compound, space group, theory, DD-r2SCANH minimum direct gap minus fundamental gap [eV]
La2BeP4, #122, DD-r2SCANH with spin-orbit coupling, 0.22